Relaxed structures from a DFT study of an N vacancy near the interface of Si3N4 on the polar faces of GaN

They can include metastable forms and reference structures, such as a clean host or a free molecule. Learned potentials proposed many of the starting structures, and made any amorphous part.

A periodic cell (Ga75H21N145Si50, charge -2, net moment 1 μB), relaxed in r2SCAN:
291
Lattice="11.4786 0 0 -0.4415 11.4701 0 -0.2932 -0.2245 23.9293" pbc="T T T"
H 7.255 10.389 0.04
N 10.194 1.274 0.484
N 0.059 6.656 0.525
N 9.201 4.447 0.695
N 7.033 1.993 0.81
N 6.144 4.994 0.755
N 2.205 8.893 0.819
N 10.576 9.666 0.785
N 4.391 11.13 0.833
N 1.728 0.468 0.884
N 3.879 2.732 0.865
N 0.789 3.598 0.859
N 3.084 5.797 0.858
N 8.327 7.384 0.907
N 5.296 8.099 0.889
N 7.474 10.437 1.03
Ga 8.775 2.53 1.266
Ga 1.812 7.061 1.34
Ga 10.163 7.868 1.334
Ga 9.278 11.006 1.333
Ga 0.438 1.709 1.383
Ga 5.726 3.188 1.425
Ga 10.972 4.91 1.423
Ga 4.776 6.284 1.41
Ga 0.876 10.211 1.381
Ga 6.593 0.306 1.491
Ga 3.425 0.912 1.473
Ga 2.611 4.108 1.471
Ga 7.858 5.591 1.454
Ga 7.031 8.652 1.547
Ga 3.953 9.37 1.488
N 8.818 2.529 3.282
N 10.985 4.854 3.343
N 1.713 7.11 3.334
N 10.124 7.867 3.3
N 9.25 10.959 3.312
N 6.567 0.221 3.434
N 3.502 0.965 3.423
N 0.379 1.764 3.355
N 5.677 3.279 3.38
N 2.592 4.022 3.411
N 7.888 5.573 3.375
N 4.834 6.335 3.38
N 3.933 9.382 3.411
N 0.838 10.14 3.361
N 7.023 8.633 3.454
Ga 1.704 0.466 3.988
Ga 10.113 1.259 4.002
Ga 7.039 2.021 3.98
Ga 3.921 2.752 4.034
Ga 0.821 3.532 4.003
Ga 9.228 4.292 3.984
Ga 6.12 5.05 4.022
Ga 3.04 5.829 3.978
Ga -0.032 6.625 4.007
Ga 8.371 7.356 4.011
Ga 2.143 8.879 4.015
Ga 10.555 9.663 3.976
Ga 7.487 10.443 4.015
Ga 5.251 8.101 4.052
Ga 4.371 11.172 4.063
N 7.018 2 5.945
N 9.224 4.287 5.936
N 3.032 5.817 5.943
N 10.542 9.656 5.937
N 1.7 0.467 5.963
N 10.104 1.235 5.964
N 3.913 2.755 5.984
N 0.821 3.523 5.958
N 6.124 5.044 5.963
N -0.055 6.595 5.955
N 8.353 7.355 5.953
N 5.239 8.106 5.987
N 2.142 8.884 5.966
N 7.468 10.422 5.966
N 4.356 11.168 6.005
Ga 6.572 0.217 6.602
Ga 3.456 0.974 6.623
Ga 0.391 1.741 6.625
Ga 8.775 2.503 6.591
Ga 5.682 3.255 6.597
Ga 2.586 4.035 6.6
Ga 10.989 4.801 6.588
Ga 7.893 5.565 6.562
Ga 4.792 6.311 6.596
Ga 1.72 7.096 6.589
Ga 10.113 7.887 6.598
Ga 7.015 8.633 6.577
Ga 3.905 9.379 6.609
Ga 0.82 10.161 6.62
Ga 9.229 10.919 6.613
N 8.757 2.498 8.543
N 5.665 3.241 8.546
N 10.992 4.794 8.541
N 7.877 5.569 8.5
N 4.785 6.293 8.543
N 1.714 7.09 8.531
N 10.107 7.906 8.548
N 6.995 8.629 8.521
N 3.892 9.359 8.548
N 6.547 0.195 8.563
N 3.446 0.971 8.58
N 0.389 1.73 8.6
N 2.577 4.022 8.559
N 0.818 10.153 8.593
N 9.215 10.91 8.573
Ga 9.203 4.302 9.119
Ga -0.058 6.604 9.135
Ga 8.333 7.357 9.119
Ga 5.232 8.085 9.137
Ga 10.086 1.227 9.196
Ga 6.989 1.979 9.188
Ga 3.896 2.754 9.218
Ga 0.832 3.516 9.239
Ga 6.125 5.021 9.152
Ga 3.01 5.803 9.195
Ga 2.132 8.86 9.215
Ga 7.444 10.398 9.188
Ga 4.317 11.142 9.174
Ga 1.707 0.446 9.286
Ga 10.546 9.679 9.287
N 9.186 4.331 11.04
N 8.332 7.369 11.035
N 10.053 1.233 11.136
N 6.129 4.979 11.101
N 2.993 5.796 11.141
N -0.076 6.628 11.055
N 5.233 8.04 11.072
N 4.264 11.086 11.111
N 6.977 1.95 11.156
N 3.887 2.755 11.174
N 0.819 3.522 11.235
N 2.138 8.82 11.167
N 7.419 10.385 11.155
N 1.714 0.426 11.275
N 10.547 9.734 11.322
Ga 10.946 4.856 11.639
Ga 6.466 0.142 11.716
Ga 8.758 2.554 11.682
Ga 7.859 5.61 11.7
Ga 4.786 6.244 11.698
Ga 10.076 7.894 11.733
Ga 6.983 8.58 11.699
Ga 3.917 9.273 11.749
Ga 0.339 1.706 11.849
Ga 5.659 3.215 11.777
Ga 1.659 7.043 11.806
Ga 3.487 0.962 11.86
Ga 2.59 4.048 11.921
Ga 9.115 10.989 11.877
Ga 0.923 10.092 12.001
H 3.812 1.139 13.449
H 0.182 1.543 13.387
N 6.072 -0.044 13.542
N 8.895 2.935 13.532
N 10.76 5.167 13.568
N 8.045 5.742 13.618
N 4.989 6.083 13.593
N 9.958 7.784 13.632
N 6.949 8.256 13.584
N 1.367 7.1 13.727
N 4.035 8.65 13.734
N 2.927 4.262 13.797
N 8.979 -0.024 13.929
N 5.554 3.126 13.862
N 1.587 9.786 13.918
H -0.048 4.507 13.994
H 6.525 3.368 14.094
Si 9.117 4.545 14.071
Si 8.353 7.38 14.134
H 4.229 9.588 14.119
Si -0.25 6.796 14.246
Si 5.461 7.59 14.191
H 0.423 2.666 14.427
Si 4.531 4.636 14.353
Si 5.544 1.3 14.548
Si 2.361 8.296 14.477
H 9.299 10.959 14.466
Si 6.921 11.152 14.627
Si 8.786 1.694 14.688
N 0.529 3.388 15.146
Si 0.896 10.576 15.189
N 7.208 1.354 15.262
Si 2.154 3.889 15.266
N 1.519 0.782 15.449
N 10.661 10.631 15.539
N 9.177 4.298 15.739
N 10.073 1.817 15.841
N 3.341 2.723 15.844
N 8.386 7.771 15.844
N 4.603 0.434 15.874
N 5.635 7.629 15.901
N 6.545 10.148 15.937
N -0.425 6.71 15.986
N 4.683 4.824 16.083
Si -0.127 0.78 16.187
Si 10.583 3.424 16.168
N 2.761 7.978 16.157
Si 2.989 1.157 16.257
H 8.993 5.07 16.364
N 1.944 5.223 16.402
Si 6.98 8.55 16.447
Si 9.749 7.493 16.835
N 1.232 9.955 16.818
Si 4.316 7.91 16.902
Si 5.181 10.839 16.901
Si 4.521 3.329 16.961
H 6.431 2.068 17.097
Si 0.488 5.709 17.143
Si 3.432 5.373 17.223
Si -0.422 10.162 17.168
N 4.163 9.556 17.508
N 11.073 4.15 17.61
Si 2.429 9.133 17.622
N 5.678 2.38 17.712
N 10.18 8.889 17.757
N -0.161 0.279 17.859
N 2.564 1.303 17.91
H 6.827 5.962 17.887
N 9.399 6.386 18.085
N 4.06 6.679 18.12
N 6.652 0.101 18.165
N 3.487 3.963 18.203
N 6.99 8.74 18.161
H 1.996 0.569 18.31
N 0.619 6.74 18.542
Si 7.955 5.927 18.832
Si 7.207 10.375 18.843
Si 2.702 2.664 18.941
Si 10.124 3.797 19.076
Si 5.757 1.299 19.172
N 9.808 2.108 19.191
Si 10.603 6.494 19.344
N 8.807 10.691 19.324
Si 10.521 0.478 19.428
N 8.41 4.369 19.394
N 2.009 8.872 19.354
Si 9.866 9.276 19.395
H 8.838 2.041 19.49
Si 6.489 8.096 19.755
Si 4.276 6.26 19.851
Si 1.602 7.276 19.934
N 3.977 2.15 20
N 1.416 3.001 20.046
N 4.967 -0.18 20.063
N 10.991 4.96 20.053
N -0.399 10.303 20.056
N 5.44 4.863 20.174
N 9.955 7.814 20.243
N 2.57 5.846 20.253
N 7.544 6.858 20.259
N 6.444 2.435 20.385
N 4.899 7.883 20.364
N 6.65 9.729 20.358
N 2.129 0.293 20.541
Si 7.142 3.999 20.464
Si 1.179 4.645 20.623
Si 1.302 10.026 20.702
Si 3.754 0.64 20.845
Si 4.928 3.316 20.753
Si 4.896 9.774 20.968
H 10.696 10.404 21.004
Si 1.15 1.565 21.146
N 11.035 0.948 21.29
Si 8.784 7.394 21.437
N 0.72 7.313 21.544
H 0.569 8.333 21.71
Si 7.419 10.128 21.914
N 8.458 0.326 22.14
N 7.378 4.294 22.192
N 0.807 4.828 22.327
N 9.578 6.036 22.337
N 8.373 8.789 22.283
N 4.52 3.599 22.399
H 7.631 0.822 22.488
N 4.088 0.901 22.505
Si 9.873 1.295 22.544
H 5.475 6.097 22.546
N 5.765 10.189 22.533
N 1.718 2.307 22.601
N 10.145 3.079 22.561
Si -0.136 6.239 22.634
Si 8.991 4.419 22.846
Si 5.79 4.709 22.935
Si 4.217 10.806 23.002
Si 3.447 2.38 23.083
Si 0.41 3.369 23.066
H 1.952 8.723 23.723
H 10.216 9.431 23.692
H 7.987 7.297 23.824
H 5.034 7.928 23.798

A periodic cell (Ga75H21N145Si50, net moment 1 μB), relaxed in r2SCAN:
291
Lattice="11.4786 0 0 -0.4415 11.4701 0 -0.2932 -0.2245 23.9293" pbc="T T T"
N 10.164 1.253 0.455
N 0.058 6.617 0.547
N 9.191 4.409 0.704
N 6.115 4.953 0.736
N 7.001 1.957 0.763
N 3.857 2.689 0.821
N 10.54 9.641 0.783
N 1.67 0.451 0.886
N 0.778 3.568 0.863
N 3.059 5.77 0.856
N 8.3 7.357 0.889
N 5.244 8.07 0.944
N 2.156 8.857 0.872
N 7.397 10.399 0.86
N 4.213 11.133 0.869
Ga 8.727 2.502 1.271
Ga 10.14 7.842 1.335
Ga 9.206 10.965 1.287
Ga 6.491 0.251 1.374
Ga 0.393 1.69 1.403
Ga 5.697 3.147 1.413
Ga 10.964 4.878 1.439
Ga 7.829 5.562 1.449
Ga 4.748 6.266 1.412
Ga 1.798 7.03 1.388
Ga 0.836 10.191 1.408
Ga 3.34 0.922 1.544
Ga 2.606 4.08 1.466
Ga 6.981 8.635 1.518
Ga 3.907 9.342 1.546
N 8.78 2.518 3.268
N 10.959 4.843 3.349
N 10.096 7.854 3.293
N 9.196 10.95 3.266
N 6.522 0.199 3.353
N 0.337 1.757 3.362
N 5.646 3.264 3.361
N 2.567 4.011 3.406
N 7.861 5.562 3.364
N 4.807 6.32 3.384
N 1.685 7.097 3.362
N 7 8.632 3.428
N 0.799 10.137 3.379
N 3.45 0.973 3.464
N 3.893 9.375 3.454
Ga 1.658 0.461 4.022
Ga 10.069 1.245 3.994
Ga 6.997 1.991 3.952
Ga 0.797 3.525 4.011
Ga 9.197 4.282 3.983
Ga 6.092 5.036 4.02
Ga 3.018 5.817 3.992
Ga -0.063 6.616 4.022
Ga 8.338 7.353 4.001
Ga 5.228 8.094 4.05
Ga 2.105 8.874 4.04
Ga 10.509 9.659 3.968
Ga 7.437 10.441 3.993
Ga 3.894 2.756 4.054
Ga 4.34 11.172 4.061
N 6.99 2.003 5.919
N 9.198 4.294 5.928
N 3.005 5.827 5.949
N 8.327 7.368 5.939
N 10.505 9.668 5.927
N 7.436 10.437 5.944
N 1.666 0.476 5.98
N 10.07 1.242 5.953
N 3.89 2.77 5.991
N 0.794 3.534 5.959
N 6.102 5.052 5.957
N -0.085 6.605 5.963
N 5.218 8.119 5.982
N 2.11 8.896 5.981
N 4.332 11.184 6
Ga 6.545 0.231 6.605
Ga 3.432 0.987 6.627
Ga 0.356 1.755 6.629
Ga 8.74 2.513 6.589
Ga 5.664 3.264 6.6
Ga 2.562 4.047 6.609
Ga 10.961 4.811 6.596
Ga 7.872 5.58 6.558
Ga 4.77 6.327 6.593
Ga 1.694 7.107 6.6
Ga 10.082 7.9 6.601
Ga 6.991 8.649 6.574
Ga 3.881 9.395 6.609
Ga 0.785 10.168 6.628
Ga 9.195 10.931 6.611
N 8.732 2.526 8.54
N 5.654 3.272 8.543
N 10.968 4.82 8.545
N 7.869 5.604 8.488
N 4.766 6.336 8.531
N 1.692 7.12 8.536
N 10.086 7.934 8.549
N 6.983 8.662 8.515
N 3.871 9.395 8.547
N 6.53 0.228 8.559
N 3.426 0.996 8.573
N 0.363 1.757 8.593
N 2.556 4.048 8.556
N 0.792 10.171 8.592
N 9.195 10.937 8.569
Ga 9.178 4.331 9.131
Ga 6.11 5.067 9.136
Ga -0.078 6.632 9.143
Ga 8.313 7.388 9.13
Ga 5.217 8.129 9.137
Ga 10.061 1.257 9.197
Ga 6.966 2.007 9.212
Ga 3.882 2.781 9.217
Ga 0.812 3.542 9.239
Ga 2.995 5.832 9.187
Ga 2.117 8.89 9.225
Ga 7.422 10.432 9.194
Ga 4.303 11.178 9.184
Ga 1.684 0.469 9.273
Ga 10.523 9.706 9.289
N 8.323 7.421 11.05
N 10.034 1.274 11.135
N 9.164 4.374 11.057
N 6.118 5.075 11.058
N 2.986 5.841 11.122
N -0.086 6.669 11.064
N 5.231 8.127 11.071
N 4.261 11.146 11.114
N 1.682 0.452 11.24
N 6.956 1.995 11.179
N 3.878 2.793 11.155
N 0.8 3.556 11.231
N 2.129 8.868 11.184
N 7.409 10.439 11.154
N 10.531 9.768 11.324
Ga 10.934 4.894 11.642
Ga 8.738 2.592 11.7
Ga 7.834 5.664 11.714
Ga 4.777 6.334 11.67
Ga 6.983 8.642 11.717
Ga 6.449 0.184 11.764
Ga 0.328 1.736 11.838
Ga 5.646 3.312 11.78
Ga 1.661 7.078 11.807
Ga 10.068 7.929 11.751
Ga 3.912 9.347 11.761
Ga 3.451 1.007 11.86
Ga 2.589 4.082 11.895
Ga 9.104 11.028 11.867
Ga 0.906 10.137 12.003
H 3.681 1.076 13.436
H 0.193 1.515 13.375
N 8.944 2.956 13.556
N 10.768 5.216 13.576
N 8.052 5.805 13.644
N 4.9 6.308 13.562
N 6.987 8.37 13.631
N 5.655 11.284 13.594
N 5.625 3.546 13.684
N 1.386 7.136 13.73
N 9.973 7.84 13.661
N 2.924 4.341 13.758
N 4.022 8.798 13.774
N 9.013 -0.026 13.936
H 6.579 3.76 13.967
H -0.038 4.545 13.98
N 1.518 9.809 13.977
Si 9.125 4.588 14.075
H 4.18 9.755 14.122
Si 4.543 4.798 14.237
Si 8.371 7.443 14.174
Si 5.461 7.745 14.199
Si -0.23 6.842 14.251
H 0.427 2.644 14.397
Si 2.365 8.341 14.483
H 9.328 10.957 14.464
Si 5.5 1.173 14.585
Si 8.794 1.695 14.686
Si 6.958 11.109 14.668
N 0.545 3.378 15.104
Si 2.181 3.88 15.205
N 7.233 1.318 15.266
Si 0.847 10.563 15.277
N 1.451 0.772 15.535
N 9.207 4.329 15.741
N 10.623 10.598 15.705
N 3.355 2.689 15.784
N 10.052 1.817 15.916
N 5.68 7.683 15.921
N 8.435 7.854 15.911
N 4.571 0.337 15.996
N 4.654 4.893 15.982
N -0.38 6.762 16.008
Si 10.612 3.433 16.125
N 6.59 10.215 16.093
N 2.769 7.984 16.178
Si -0.173 0.76 16.294
Si 2.979 1.139 16.252
H 9.074 5.11 16.369
N 1.958 5.169 16.405
Si 7.013 8.598 16.516
H 6.615 2.164 16.731
Si 4.614 3.363 16.752
Si 9.81 7.547 16.886
Si 4.339 7.867 16.908
N 1.248 9.976 16.93
Si 5.127 10.79 16.985
Si 0.517 5.691 17.119
Si 3.457 5.333 17.182
Si -0.401 10.151 17.315
N 5.957 2.579 17.423
N 11.078 4.133 17.592
Si 2.46 9.083 17.639
N 4.198 9.473 17.586
N 2.54 1.299 17.889
H 6.846 6.07 17.913
N 10.23 8.89 17.944
N 11.211 0.233 18.034
N 3.654 3.9 18.134
N 9.454 6.373 18.064
N 4.082 6.616 18.105
H 2.015 0.565 18.337
H 9.068 2.038 18.297
N 7.007 8.792 18.266
N 6.514 0.123 18.401
N 0.67 6.648 18.555
Si 8.01 5.977 18.812
Si 6.011 1.717 18.896
Si 2.86 2.618 18.874
Si 7.125 10.369 19.004
N 9.661 2.137 19.125
Si 10.118 3.813 19.054
Si 10.665 6.363 19.324
N 8.456 4.438 19.379
N 2.056 8.733 19.351
Si 10.389 0.642 19.507
Si 10.186 9.175 19.64
N 4.308 1.942 19.765
Si 4.314 6.153 19.802
Si 6.553 8.046 19.809
N 8.853 10.587 19.763
Si 1.632 7.194 19.947
N 1.668 2.992 20.067
N -0.417 4.84 20.067
N 5.487 4.808 20.16
N 6.616 2.501 20.302
N 2.623 5.788 20.27
N 7.616 6.838 20.299
N 10.067 7.628 20.268
N 4.969 7.721 20.335
N 3.835 10.466 20.25
N 2.172 0.345 20.454
Si 7.213 4.096 20.474
N -0.015 9.914 20.478
Si 1.285 4.598 20.636
N 6.593 9.71 20.553
Si 1.836 10.035 20.634
Si 3.85 0.517 20.717
Si 5.042 3.225 20.717
Si 4.831 9.358 21.036
Si 1.214 1.568 21.08
H -0.361 10.64 21.1
N 11.035 0.981 21.154
Si 8.903 7.3 21.448
Si 8.075 10.177 21.449
N 0.793 7.308 21.588
H 0.309 8.207 21.566
N 8.52 0.305 22.12
N 7.395 4.314 22.203
N 8.632 8.804 22.185
N 4.545 3.468 22.329
N 0.874 4.787 22.334
N 4.1 0.809 22.393
N 9.637 5.97 22.363
N 10.175 3.061 22.549
H 5.387 6.018 22.512
Si 9.889 1.321 22.554
N 1.69 2.229 22.596
H 7.707 0.552 22.691
Si -0.065 6.195 22.672
N 4.819 9.532 22.671
Si 9.008 4.386 22.876
Si 5.768 4.658 22.925
Si 3.442 2.276 23.043
Si 0.439 3.339 23.078
Si 3.638 10.648 23.067
H 10.198 9.387 23.689
H 7.956 7.222 23.806
H 1.92 8.672 23.776
H 6.965 10.04 23.788
H 4.924 8.062 23.861

A periodic cell (Ga75H21N145Si50, charge +1), relaxed in r2SCAN:
291
Lattice="11.4786 0 0 -0.4415 11.4701 0 -0.2932 -0.2245 23.9293" pbc="T T T"
H 7.223 10.364 0.063
N 10.184 1.235 0.448
N 0.052 6.634 0.523
N 9.198 4.419 0.693
N 6.116 4.961 0.749
N 7.031 1.975 0.801
N 3.859 2.685 0.838
N 0.776 3.572 0.849
N 10.564 9.644 0.797
N 1.723 0.439 0.886
N 3.07 5.773 0.854
N 8.312 7.361 0.921
N 5.276 8.084 0.939
N 2.186 8.864 0.897
N 7.448 10.42 1.046
N 4.385 11.15 0.963
Ga 8.764 2.512 1.275
Ga 10.148 7.847 1.346
Ga 9.259 10.978 1.339
Ga 0.428 1.68 1.379
Ga 5.71 3.154 1.428
Ga 10.969 4.888 1.427
Ga 4.755 6.268 1.429
Ga 1.803 7.034 1.371
Ga 0.864 10.189 1.423
Ga 6.58 0.305 1.528
Ga 3.399 0.897 1.542
Ga 2.608 4.082 1.463
Ga 7.84 5.566 1.452
Ga 7.014 8.629 1.575
Ga 3.935 9.357 1.559
N 8.812 2.516 3.284
N 10.979 4.843 3.343
N 10.117 7.854 3.308
N 9.24 10.948 3.315
N 0.366 1.75 3.352
N 5.665 3.262 3.381
N 2.585 4.007 3.407
N 7.878 5.556 3.372
N 4.823 6.321 3.394
N 1.704 7.094 3.358
N 0.826 10.133 3.392
N 6.567 0.217 3.468
N 3.482 0.961 3.471
N 7.017 8.623 3.478
N 3.925 9.371 3.472
Ga 1.686 0.459 4.021
Ga 10.104 1.247 4.009
Ga 7.032 2.015 3.998
Ga 0.815 3.519 4.003
Ga 9.221 4.282 3.986
Ga 6.11 5.036 4.027
Ga 3.032 5.812 3.992
Ga -0.041 6.613 4.021
Ga 8.363 7.341 4.017
Ga 2.131 8.866 4.043
Ga 10.543 9.652 3.99
Ga 7.48 10.434 4.034
Ga 3.912 2.749 4.056
Ga 5.246 8.086 4.077
Ga 4.366 11.169 4.09
N 9.219 4.287 5.937
N 10.533 9.656 5.949
N 1.689 0.468 5.988
N 10.098 1.235 5.971
N 7.014 2.005 5.96
N 3.908 2.758 6.001
N 0.814 3.521 5.96
N 6.12 5.042 5.968
N 3.025 5.815 5.955
N -0.063 6.594 5.966
N 8.35 7.352 5.958
N 5.236 8.103 6.009
N 2.132 8.885 5.99
N 7.464 10.422 5.982
N 4.351 11.173 6.03
Ga 6.569 0.22 6.612
Ga 3.45 0.978 6.635
Ga 0.383 1.745 6.636
Ga 8.771 2.507 6.599
Ga 5.678 3.258 6.609
Ga 2.578 4.036 6.608
Ga 10.983 4.801 6.591
Ga 7.888 5.565 6.565
Ga 4.787 6.309 6.604
Ga 1.713 7.095 6.598
Ga 10.106 7.887 6.605
Ga 7.013 8.632 6.584
Ga 3.9 9.38 6.619
Ga 0.811 10.161 6.634
Ga 9.224 10.921 6.622
N 10.987 4.803 8.544
N 7.878 5.581 8.502
N 1.711 7.1 8.539
N 6.998 8.639 8.526
N 6.548 0.207 8.574
N 3.444 0.982 8.594
N 0.387 1.74 8.61
N 8.757 2.509 8.552
N 5.665 3.25 8.559
N 2.572 4.031 8.566
N 4.785 6.301 8.55
N 10.105 7.918 8.555
N 3.89 9.371 8.56
N 0.814 10.164 8.608
N 9.216 10.922 8.582
Ga 9.199 4.316 9.125
Ga -0.061 6.614 9.136
Ga 8.332 7.367 9.124
Ga 5.234 8.098 9.134
Ga 10.084 1.239 9.2
Ga 6.989 1.989 9.196
Ga 3.894 2.767 9.217
Ga 0.825 3.529 9.24
Ga 6.128 5.033 9.153
Ga 3.008 5.814 9.19
Ga 2.131 8.869 9.218
Ga 7.444 10.408 9.187
Ga 4.319 11.154 9.174
Ga 1.705 0.458 9.29
Ga 10.543 9.69 9.287
N 9.18 4.356 11.049
N 8.335 7.394 11.041
N 10.055 1.254 11.142
N 6.133 5.005 11.101
N 2.994 5.816 11.134
N -0.078 6.648 11.057
N 5.241 8.07 11.07
N 4.271 11.109 11.12
N 6.978 1.967 11.169
N 3.887 2.777 11.182
N 0.81 3.54 11.237
N 2.138 8.842 11.174
N 7.424 10.406 11.155
N 1.72 0.448 11.295
N 10.548 9.756 11.325
Ga 10.941 4.88 11.64
Ga 6.476 0.156 11.722
Ga 8.761 2.578 11.684
Ga 7.857 5.642 11.71
Ga 4.787 6.277 11.674
Ga 10.078 7.913 11.736
Ga 6.99 8.606 11.701
Ga 3.921 9.294 11.738
Ga 3.5 0.986 11.831
Ga 5.666 3.245 11.77
Ga 1.659 7.059 11.795
Ga 0.336 1.73 11.855
Ga 2.579 4.072 11.904
Ga 9.116 11.01 11.862
Ga 0.921 10.11 11.996
H 0.176 1.543 13.393
H 3.928 1.194 13.473
N 8.915 2.966 13.535
N 6.069 -0.061 13.552
N 10.76 5.202 13.572
N 8.049 5.796 13.633
N 4.988 6.141 13.568
N 9.973 7.829 13.64
N 6.967 8.323 13.601
N 1.375 7.117 13.719
N 4.04 8.691 13.734
N 5.547 3.178 13.847
N 2.905 4.302 13.782
N 8.971 0.002 13.937
N 1.566 9.808 13.937
H -0.047 4.537 13.984
H 6.514 3.417 14.093
Si 9.114 4.585 14.067
H 4.229 9.636 14.104
Si -0.243 6.829 14.245
Si 8.37 7.437 14.152
Si 5.48 7.636 14.18
Si 4.511 4.696 14.299
H 0.412 2.674 14.412
Si 2.371 8.312 14.445
Si 5.488 1.31 14.488
H 9.281 10.98 14.474
Si 6.912 11.183 14.645
Si 8.777 1.72 14.674
N 0.523 3.388 15.14
N 7.188 1.394 15.242
Si 0.857 10.587 15.205
Si 2.147 3.904 15.25
N 1.479 0.796 15.477
N 10.627 10.64 15.617
N 9.164 4.324 15.735
N 3.359 2.729 15.802
N 4.605 0.467 15.907
N 10.035 1.828 15.889
N 5.684 7.668 15.896
N 8.426 7.868 15.87
N 4.64 4.896 16.023
N -0.412 6.749 15.994
N 6.568 10.239 16.025
Si 10.571 3.445 16.142
N 2.786 7.945 16.131
Si -0.159 0.793 16.228
Si 2.981 1.171 16.233
H 9.017 5.112 16.35
N 1.927 5.188 16.449
Si 7.004 8.617 16.468
H 6.576 2.19 16.761
Si 4.583 3.386 16.832
N 1.231 9.976 16.831
Si 9.784 7.554 16.864
Si 4.362 7.878 16.894
Si 5.144 10.856 16.929
Si 0.455 5.699 17.138
Si 3.429 5.358 17.223
Si -0.418 10.175 17.234
N 5.928 2.598 17.465
Si 2.451 9.072 17.478
N 4.166 9.537 17.474
N 11.031 4.162 17.596
H 6.801 6.038 17.822
N 2.541 1.278 17.884
N 10.237 8.901 17.872
N -0.192 0.289 17.958
H 1.737 0.717 18.146
N 9.396 6.417 18.071
N 4.088 6.647 18.123
N 3.61 3.911 18.18
N 6.96 8.798 18.198
H 8.916 2.108 18.33
N 6.498 0.136 18.369
N 0.566 6.672 18.562
Si 7.93 5.991 18.765
Si 5.986 1.703 18.921
Si 2.817 2.604 18.897
Si 10.048 3.856 19.043
Si 7.188 10.39 18.971
N 9.612 2.174 19.073
N 2.037 8.709 19.164
Si 10.314 0.655 19.4
N 8.384 4.457 19.351
Si 10.559 6.448 19.373
Si 10.049 9.268 19.55
N 8.866 10.662 19.469
Si 6.456 8.08 19.747
N 4.249 1.918 19.811
Si 4.26 6.169 19.845
Si 1.569 7.208 19.883
N 1.575 2.998 20.035
N 10.976 4.89 20.065
Si 1.77 10.145 20.116
N 5.421 4.811 20.178
N 2.551 5.806 20.231
N 7.497 6.839 20.233
N 6.569 2.515 20.315
N 9.91 7.755 20.291
N 0.016 9.93 20.297
N 3.609 10.405 20.318
N 4.88 7.747 20.414
N 6.502 9.711 20.403
N 2.112 0.36 20.501
Si 7.157 4.126 20.47
Si 1.198 4.616 20.611
Si 4.996 3.222 20.739
Si 3.778 0.52 20.825
H -0.3 10.66 20.94
N 10.96 0.951 21.094
Si 1.113 1.592 21.073
Si 4.765 9.39 21.098
N 0.723 7.35 21.512
Si 8.721 7.351 21.459
H 0.208 8.227 21.474
Si 7.272 10.067 21.969
N 8.359 0.263 22.176
N 7.358 4.33 22.199
N 0.809 4.803 22.313
N 9.573 6.006 22.334
N 8.242 8.727 22.293
N 4.512 3.473 22.351
N 4.104 0.791 22.458
Si 9.8 1.254 22.518
N 10.127 3.03 22.529
H 5.346 6.022 22.53
H 7.579 0.775 22.611
N 1.657 2.232 22.576
Si -0.131 6.221 22.639
N 5.548 10.037 22.551
Si 8.982 4.394 22.857
Si 5.742 4.664 22.939
Si 3.424 2.266 23.066
Si 0.393 3.34 23.064
Si 3.977 10.608 23.163
H 10.22 9.418 23.705
H 7.959 7.296 23.841
H 2.019 8.717 23.812
H 4.988 7.944 23.851
